Calculated properties

formula & symmetry & case & functional & formation energy [eV] \\
\hline
In6NP4As & R3 & neutral missing indium atom (site 4 of 4), 24-atom cell, from the pure elements & r²SCAN & 4.69 \\
Cr5V3 & Im-3m & neutral missing chromium atom (next to 2 Cr and 6 V), 32-atom cell, Cr-rich & MACE-MPA-0 (machine-learned potential) & 2.99 \\